Within EAM (force field), orthorhombic TiPtCu₂ (Cmcm) (remark: without LO-TO splitting) is found to have a highest Γ-point phonon frequency of 300 1/cm. hexagonal bismuth selenochloride (BiSeCl) (P6₃mc) was studied in rev-vdW-DF2 (remark: without LO-TO splitting), where its highest Γ-point phonon frequency equals 208 1/cm. Mg2CdSe2Te (Cmc21) was studied in PBEsol (remark: without LO-TO splitting), where its highest Γ-point phonon frequency equals 285 1/cm. Within PET-OMat-S (machine-learned potential), orthorhombic TiAg (Pmma) (remark: without LO-TO splitting) is found to have a highest Γ-point phonon frequency of 202 1/cm.